Q: What does PBEsol give for Th3ScAs4 [Pm-3m]?
A: The electronic density of states near the Fermi level (within about 0.4 eV) is 0.577 states/eV per atom, the Hill shear modulus is 50.04 GPa, the polycrystalline Young's modulus (Hill) is 129.2 GPa, the highest phonon frequency at q = 0 for the cell used in the calculation is 208.7 cm⁻¹, the VRH Poisson's ratio is 0.291 and the longitudinal acoustic velocity (polycrystalline average) is 4.454 km s⁻¹.

Q: What does LDA give for a neutral Se antisite on the Mo site in MoS2Se2Ti [P3m1] (24-atom cell)?
A: The electronic density of states near the Fermi level (within about 0.4 eV) is 0.454 states/eV per atom.

Task: estimate the PBEsol result for substitutional Hf on the Zr site in zirconium titanium cobalt silicide ZrTiCoSi2 [I-4m2] (1 in 5).
Answer: electronic density of states near the Fermi level (within about 0.4 eV) 0.850 states/eV per atom, near-E_F spin polarization 20.01 %, total spin moment m_s of the cell 5.089 μB and largest atomic spin magnetic moment 0.619 μB

Q: What does TPSS give for the niobium tungsten sulfide NbWS4 [P-6m2]?
A: The electronic density of states near the Fermi level (within about 0.4 eV) is 0.358 states/eV per atom.

Task: estimate the PBEsol result for intermetallic RuCoAl2 [R-3m].
Answer: electronic density of states near the Fermi level (within about 0.4 eV) 0.671 states/eV per atom

Task: estimate the rSCAN result for substitutional P on the Se site (site 3 of 3) in ordered HfSe1.5Te0.5 [P3m1] (1 in 12).
Answer: electronic density of states near the Fermi level (within about 0.4 eV) 0.180 states/eV per atom

Task: estimate the r2SCAN result for substitutional As on the S site (next to 3 V) in S2ScSe2V [P3m1] (1 in 8).
Answer: electronic density of states near the Fermi level (within about 0.4 eV) 0.477 states/eV per atom

Q: What does PBE+D3(BJ) give for the tin molybdenum sulfide SnMoS4 [C2/m]?
A: The electronic density of states near the Fermi level (within about 0.4 eV) is 0.384 states/eV per atom.

Task: estimate the r2SCAN result for substitutional Ba on the Sr site (next to 5 P and 1 Sn) in BiP4SbSn2Sr4 [Fmm2] (1 in 8).
Answer: electronic density of states near the Fermi level (within about 0.4 eV) 0.273 states/eV per atom

Q: What does r2SCAN give for O substituting for C in Ti4CN3 [R-3m] (1 in 4)?
A: The electronic density of states near the Fermi level (within about 0.4 eV) is 0.385 states/eV per atom.

Task: estimate the PBE result for a neutral Te antisite on the Pt site in tin platinum telluride SnPtTe4 [P2/m] (24-atom cell).
Answer: electronic density of states near the Fermi level (within about 0.4 eV) 0.416 states/eV per atom

Task: estimate the PBE+D4 result for a neutral C monovacancy in lanthanum carbide La2C3 [I-43d] (40-atom cell).
Answer: electronic density of states near the Fermi level (within about 0.4 eV) 0.565 states/eV per atom